Calculated properties

Crystal	Space group	System	Method	Remark	Computed VBM–CBM gap [eV]	measured
Ag3AuO6	P1	-	HSE06 hybrid DFT	-	1.69	-
Na2MgZnF6	R3	-	GW (G0W0@PBEsol)	-	9.23	-
ordered ZnSn₀.₅Si₀.₅WO₆	P3̄	-	MN15-L	-	3.13	-
Mn₂Fe₅Pd	Imm2	-	r2SCAN meta-GGA	not the ground state	0.00	-
GeCl₃	R3̄	-	GW (G0W0@HSE06)	-	7.06	-
ordered Ca₀.₅Ba₀.₅TiO₃	P4mm	lattice parameters set to CaPbTi₂O₆ values	r2SCAN0	-	4.40	-
hafnium trisulfide	P2₁/m	-3% uniaxial strain parallel to [100]	r2SCAN+D3(BJ)	-	1.39	unstrained HfS3 (ZrSe3 type, P21/m): optical gap = 2.8 eV (optical absorption)
Ti2FeCo2	Immm	-	DFT (PBEsol)	-	0.00	-
La₂Mo₄O₁₅	P2₁/c	-	HSE06 hybrid DFT	-	4.71	-
ScNi₂InN	P4/mmm	-	r2SCAN meta-GGA	-	0.00	-
Y₃GaSe₂	Immm	at 6 gigapascals	optB86b-vdW	-	0.00	-
HfNbS₃Te	P3m1	-0.75% uniaxial strain parallel to [11̄00]	revTPSS	-	0.00	-
SrCuMn₂F₈	Cmmm	-	HSE06 hybrid DFT	doubtful	2.60	-
K₂SnHfSe₄	Cmmm	P2/m ordering, 62% unlike pairs	HSE06 hybrid DFT	-	1.05	-
HfW₂Se₈	P3̄m1	-	AK13	-	0.84	-
Ni2AuZn	I4/mmm	-	r2SCAN meta-GGA	-	0.00	-